C-doped antipolar orthorhombic Pbca HfO2 with 12.5% of the cation sites occupied by C, no applied stress, one SQS realization with cell contents Hf28C4O64 | r2SCAN+rVV10 | effective number of nearest neighbors of C: 3.0 | mean bond length around C: 1.288 angstrom | effective number of nearest neighbors of Hf: 6.4 | mean bond length around Hf: 2.119 angstrom | effective number of nearest neighbors of O: 2.8 | mean bond length around O: 1.957 angstrom
C-substituted Hf0.5Zr0.5O2 (monoclinic, P21/c) with a C cation fraction of 12.5%, no applied stress, one SQS realization with cell contents Hf14Zr14C4O64 | r2SCAN+rVV10 | effective number of nearest neighbors of C: 3.0 | mean bond length around C: 1.285 angstrom | effective number of nearest neighbors of Hf: 6.4 | mean bond length around Hf: 2.119 angstrom | effective number of nearest neighbors of Zr: 6.4 | mean bond length around Zr: 2.127 angstrom
Pca2₁ Hf0.5Zr0.5O2 with 3.12% C on the cation sites, no applied stress, one SQS realization with cell contents Zr16Hf15CO64 | r2SCAN+rVV10 | effective number of nearest neighbors of C: 3.0 | mean bond length around C: 1.289 angstrom | effective number of nearest neighbors of Hf: 6.7 | mean bond length around Hf: 2.130 angstrom | effective number of nearest neighbors of Zr: 6.7 | mean bond length around Zr: 2.142 angstrom